Simulation summary

Task: estimate the DFT (r2SCAN) result for hexagonal Ca1 O6 Si1 Te1 (112̄4) in P6₃22.
Answer: surface energy 1.1 J/m²